DFT results

According to HSE06@PBE, ordered CsCl<sub>0.25</sub>Br<sub>0.75</sub> in Cmmm has a computed band gap of 5.44 eV.
At the PBE0@PBE level, alpha-magnesium sulfate shows a computed band gap of 8.69 eV.